The recoil ejection of H from the surface of (110)-oriented molybdenum with 28.6 × 10¹⁴ hydrogen atoms/cm² added to its bare surface (single recoil event of 2.838 eV, outermost H knocked outward at 0° to the surface normal, 1 H-Mo bond to the substrate, 0.84 nm² supercell at 0 K) was studied in r2SCAN molecular dynamics, where its force on H at 2.45 fs (positive back toward the surface) equals 2.47 eV/Å, its force on H at 5.79 fs (positive back toward the surface) equals 1.45 eV/Å, its force on H at 10.91 fs (positive back toward the surface) equals 0.54 eV/Å, its force on H at 18.14 fs (positive back toward the surface) equals 0.19 eV/Å, its force on H at 28.68 fs (positive back toward the surface) equals 0.05 eV/Å and its force on H at 40.38 fs (positive back toward the surface) equals 0.02 eV/Å.